First-principles data

A surface O atom (bonded to Hf, and to Al of the adsorbate; 0.1 Å below the adsorbate-free surface's top heavy atom) beside the adsorbed product of the step O-H* + AlMe2(OiPr) → O-AlMe(OiPr)* + CH4 on amorphous HfO2 with a surface OH density of 6.7 nm⁻² (at a coverage of 0.84/nm²) was studied in r2SCAN on r2SCAN+rVV10 geometries (remark: one small patch, and a learned potential made the glass; the product may have lower forms), where its Bader charge of O (ground state) equals -1.42 e and its Bader charge of O (with the core hole, counting its charge) equals -0.81 e.